Simulation summary

At the SCAN level, Mo2FeB2 (space group P4/mbm) (+2% uniaxial strain along [100], other dimensions held) shows a magnetic moment per atom of 0.47 μ_B/atom.
According to r2SCAN+rVV10, Ge8SSe4Te3 (space group Pm) has a hole effective mass (harmonic mean over directions) of 0.424 m_e.